Calculated properties

| crystal | symmetry | system | theory | remark | result | experimental value |
|---|---|---|---|---|---|---|
| HfTe2 | - | sheet | DFT-PBEsol | - | work function 4.77 eV | - |
| cadmium telluride (110) | - | 13.6 Å film | DFT (LDA) | - | specific surface energy 0.35 J/m^2 | - |
| Sr-122 (101) | I4/mmm | 11.3 Å film | DFT (LDA) | doubtful | work function 4.61 eV | - |
| Ga3AlN3As | P3m1 | C at the N position (site 3 of 3), 1 in 12 | DFT-PBEsol | doubtful | density of states N(E) averaged over approximately EF ± 0.4 eV 0.087 states/eV per atom | - |
| HfTi2GeO8 | Cmm2 | neutral O vacancy (site 2 of 4), 24-atom cell | DFT-PBEsol | doubtful | total spin magnetic moment of the cell 0.261 μB; maximum site-projected spin moment 0.089 μB | - |
| Ag5Pb2O6 | P-31m | neutral Pb-on-Ag antisite (6-fold site), 26-atom cell, from the pure elements | DFT (LDA) | doubtful: it includes the strain energy of another functional's geometry | E_form -0.52 eV | - |
| tantala | Pmmn | - | HSE06@PBE | - | calculated energy band gap 4.09 eV | Ta2O5 (phase not stated): band gap 4.0 eV (n-type) |
| PtPdSi2 | P21/m | neutral missing Pd atom, 32-atom cell, from the pure elements | PET-OMAD-S (machine-learned potential) | - | E_form 1.90 eV | - |
| Co2PtNi9 | P-3m1 | - | PW91 | - | net magnetization 0.80 μB/atom | - |
| KRbWCl6 | F-43m | - | DFT (r2SCAN) | doubtful: the cell and its end members may not have kept one structure | Rb2WCl6–K2WCl6 mixing energy (Fm-3m endmembers as reference) 1.039 meV per atom | - |
| Ga2NAs | R3m | - | PET-MAD-S 1.6 (machine-learned potential) | - | formation energy per atom -0.17 eV per atom | - |
| MgFeB4 | P6/mmm | - | DFT-PBE | - | lowest ω_opt(Γ) (< 0 if imaginary) 180.4 cm⁻¹ | - |